Computed values

When SnGe9 (I-4m2) is calculated with GFN1-xTB (tight binding), the volume is 25.1 Å³/atom.

When IrPt5 (C2/m) (P = 16 GPa) is calculated with DFT (PBEsol), the volume is 14.2 Å³/atom.